DFT results

Calculations on MgAgAs-type hafnium nickel tin (temperature: 300) with DFT (r2SCAN) yield a lattice thermal conductivity in its best direction at 300 K by the Boltzmann equation in r2SCAN of 19.07 W/(m K), a mean lattice thermal conductivity with one isotope of each element at 300 K by the Boltzmann equation in r2SCAN of 19.98 W/(m K), a share of the heat-carrying phonons' scattering that is by four-phonon collisions at 300 K by the Boltzmann equation in r2SCAN of 3.4 %, a free path beyond which half of the heat is carried at 300 K by the Boltzmann equation in r2SCAN of 74.9 nm, a lattice thermal conductivity along a at 300 K by the Boltzmann equation in r2SCAN of 19.07 W/(m K) and a lattice thermal conductivity along b at 300 K by the Boltzmann equation in r2SCAN of 19.07 W/(m K). When HfNiSn (F-43m) is measured, the thermal conductivity is 7 W/(m K) (MgAgAs type, 298 K, approximate value).